Simulation summary

amorphous SiO2 with 4.1 OH per nm², MoCl5 adsorbed on a full inhibitor layer of butylphosphonic acid (bound by BuPO3H2 + OH* → PC4H10O3* + H2O; 3.4 per nm²), 1.45 nm² cell / rev-vdW-DF2//r2SCAN+rVV10 (remark: not checked against measurements; one patch of a glass that a learned potential made; the slab has a lower form) / adsorption energy for molecular (undissociated) adsorption, negative if favorable -0.63 eV